a perovskite SrTiO3/SrZrO3 (111) superlattice (1 and 3 cation planes in turn, stress-free, space group P21/c, pseudocubic axes a ≤ b ≤ c, single domain at 0 K and fixed strain) was studied in r2SCAN+rVV10 with PBEsol's Born charges and ε∞ (remark: not checked against measurements; omits the quantum motion that keeps real SrTiO3 non-polar), where its out-of-plane dielectric constant between fields of ±1 MV/cm equals 46.1, its P(1 MV/cm) − P(0) normal to the layers equals 3.99 μC/cm2 and its energy storage density at 1 MV/cm perpendicular to the layers equals 1.98 J/cm³.

A C atom (bonded to O, and to Al of the surface) of intact adsorbed CO on clean AlN(10-10) (coverage 1.08 per nm²) was studied in r2SCAN ΔSCF on r2SCAN+rVV10 geometries (remark: not checked against measurements; less sure, as electrons probably drifted into a level that the hole pulls down), where its C 1s XPS chemical shift referenced to the C atom bonded to O in the free CO molecule equals -3.46 eV and its final-state component ΔE_final of the C 1s shift from C bonded to O in CO gas equals -4.51 eV.

SiH3SiH2 adsorbed on Ni/Si-terminated NiSi(111) precovered with 1.9 (Cp) per nm² (1.54 nm² cell) was studied in optB88-vdW//rev-vdW-DF2 (remark: the same calculation in rev-vdW-DF2 missed its lab check on clean surfaces), where its energy of formation from SiH4(g) and H2(g) equals -1.16 eV.

Within ωB97M-V//ωB97X-D3(BJ), the gas-phase dissociation Ta(NEt)I3⁻ → Ta(NEt)I2⁻ + I (remark: not checked against measurements; a ground state's spin is unsure) is found to have a fragmentation energy at 0 K of 3.55 eV.

An O atom (bonded to 3 In and 1 Ga; 3.84 Å from the defect) at interstitial H (charge +1; as a hydroxyl; nearest metals Ga at 2.4 Å, In at 2.6 Å, In at 2.9 Å, In at 2.9 Å and In at 3.1 Å) in amorphous In-Ga-Zn-O (In:Ga:Zn = 3:2:1) was studied in DFT-r2SCAN (remark: not checked against measurements; a learned potential made the glass; includes a lasting rearrangement of the glass; without the cell's charged background, about 0.2 eV higher per unit of positive charge; with the core hole its sign may differ), where its initial-state O 1s binding energy relative to the average for oxygen in the defect-free film equals -0.55 eV and its initial-state O 1s core-level shift (CLS) from the same atom's binding energy in the pristine structure equals 0.06 eV.

Within r2SCAN+rVV10, the reaction Ru(cymene)(chd) → Ru(cymene)* + chd (Ru(cymene)(chd) = (1,3-cyclohexadiene)(p-cymene)ruthenium) on Si(100) (2×1) reconstructed surface with every dimer atom capped by one H (1.18 nm² cell) (remark: this method missed its lab check on barriers; a lower path may exist; crowded by its periodic images) is found to have a ΔE‡ (from the adsorbed state) of 1.46 eV and an energy of the transition state with respect to the separated reactants of 0.72 eV.

A Mg dopant on an In site (Mg_In) in bixbyite In2O3 (C2-symmetric In site, charge +1, no free-carrier scattering, 1e20 defects/cm³) was studied in PBEsol (partly with r2SCAN force constants) + T-matrix and Boltzmann transport (remark: the same calculation in r2SCAN missed its lab check on dopants that give free carriers; the defect's scattering is probably a little low), where its relative reduction in κph (300 K) equals 14 % and its defect contribution to the thermal resistivity at 300 K equals 13 m K/kW.

An O atom (bonded to 2 H, and to Hf of the surface; donating an H bond to O) of intact adsorbed H2O on a-HfO2 (6.7 OH/nm²) (coverage 0.84 per nm²) was studied in r2SCAN+rVV10 (remark: one small patch, and a learned potential made the glass), where its minimum bond distance r_min(O–H) equals 0.97 Å, its maximum bond distance r_max(O–H) equals 1.00 Å, its oxygen–hafnium bond distance to the surface equals 2.33 Å, its H···O hydrogen-bond length (as donor) equals 1.71 Å and its vertical distance above the highest heavy atom of the adsorbate-free surface equals -1.0 Å.

SiIN(CH3)2* → SiN(CH3)2* + I* on the Si-terminated TaSi2(10-12) surface was studied in harmonic transition-state theory on r2SCAN+rVV10//rev-vdW-DF2 (remark: the same calculation in rev-vdW-DF2 missed its lab check on barriers; the surface itself rearranges), where its common logarithm of the rate constant of the back reaction in s⁻¹ per site, at 300 °C and unit coverages equals 3.6.

Within r2SCAN+rVV10, Ta grown pseudomorphically on the clean ZrN(100) surface (2 monolayers) is found to have a workfunction of 3.98 eV, a shortest distance between the first layer and substrate N atoms of 2.19 Å, an average Bader charge of the first-layer atoms of 0.13 e, a surface-layer spin moment per atom, magnitude, from Hirshfeld analysis of 0.00 Bohr magnetons and a top-layer d-band centroid relative to the Fermi energy of 1.04 eV.

gaseous TaCl4(NMe2) (name: tetrachloro(dimethylamido)tantalum) was studied in ωB97X-D3(BJ), where its maximum Cl-Ta-N angle equals 110 degrees.

Cleavage along the (11-20) plane of N4Si3 (space group No. 176) (β-Si3N4-type structure, a cut that shares one atomic plane's atoms between the two sides, with N outermost on both sides) was studied in DFT-r2SCAN (remark: this cut was chosen for its relaxed work, and a flat one may break fewer bonds), where its areal density of broken bonds equals 10.5 per nm².